Calculated properties

Within r2SCAN, Sr3Ru2FeO9 (Cmcm, No. 63) is found to have a net magnetization of 0.53 μB/atom.

Y2FeAu (P4/mmm, No. 123) (+1.5% biaxial strain in the (001) plane) was studied in WC (remark: doubtful), where its net magnetization equals 0.32 μB/atom.

Within GAM, CoIrF6 (R-3) is found to have a net magnetization of 0.50 μB/atom.

ErMg2La (Fm-3m, No. 225) was studied in HSE06, where its net magnetization equals 0.80 μB/atom.

Within WC, FeCu3C6N6 (P-31m, No. 162) is found to have a net magnetization of 0.06 μB/atom.

Within HSE06, CuFe3PtNi (Pmm2, No. 25) (at 2.5 GPa) is found to have a net magnetization of 1.78 μB/atom.

Co4N (Pm-3m) was studied in LDA, where its net magnetization equals 1.21 μB/atom.

Within TPSSh, Sc2MnTeO8 (Cmmm, No. 65) (spins alternating (001) planes) is found to have a net magnetization of 0.00 μB/atom.

Ru3Ag2Co7 (P3m1, No. 156) was studied in rMS-RPBEl, where its net magnetization equals 0.97 μB/atom.

Within PBEsol, dimanganese nitride (Pnnm, No. 58) (-1% biaxial strain in the (001) plane) is found to have a net magnetization of 1.15 μB/atom.

Fe2RhCo2NiGa2 (P-4m2, No. 115) was studied in vdW-DF-cx, where its net magnetization equals 1.11 μB/atom.

Ti4Ru2Fe4Ir2Zn3Ga (Fmm2, No. 42) (at 6 GPa) was studied in GAM (remark: doubtful), where its net magnetization equals 0.34 μB/atom.